DFT results

Crystal; System; Functional; Remark; Final-state partial charge on N from Bader analysis, including the charge of the core hole [e]; Bader electron gain ΔN of the adsorbate in response to core ionization (overestimates the transferred charge)
Ir(111) with a quarter monolayer of O adsorbed at fcc hollows in a (2×2) pattern; "N atom (bonded to 2 C and Hf; N-C 1.45 Å, N-Hf 2.09 Å) of intact adsorbed HfCp(NMe2)3, adsorption density 0.98 nm⁻²"; r²SCAN on r²SCAN+rVV10 geometries; "the hole is probably overscreened in this small cell; a charge-transfer final state, so the main line may lie higher"; -1.18; 0.67